Simulation summary

GGA-PBE gives orthorhombic niobium(V) oxide (Nb₂O₅) in Pmm2 ((001) in-plane biaxial strain of +4.5%) a mean electron mass of 0.54 m_e. In the lab, unstrained Nb2O5 (phase not stated) shows an electron mass of 3 m_e (density-of-states).
GGA-PBEsol gives a two-dimensional (2D) nanosheet of calcium hydride iodide (CaHI) a mean electron mass of 0.45 m_e.
GGA-PBEsol predicts that β-iron tetraphosphide in C2/c has a mean electron mass of 0.51 m_e.
GGA-PBEsol predicts that rhombohedral BiNaO₆SnTi in R3 has a mean electron mass of 0.74 m_e.
r²SCAN+rVV10 gives tetragonal O₆Pb₂SnZr in P4/mmm a mean electron mass of 0.29 m_e.
GLLB-SC gives 10H-silicon carbide in P3m1 a mean electron mass of 0.48 m_e. As measured, SiC (α, P63mc) has an electron mass of 0.6 m_e (averaged effective mass).
optB88-vdW predicts that CdSnO2 in P4/nmm (at 1.5 GPa) has a mean electron mass of 0.61 m_e.
GGA-PBEsol predicts that MgCdGe2P4 in I-4 (-2.4% biaxial strain in the (001) plane) (remark: doubtful) has a mean electron mass of 0.36 m_e.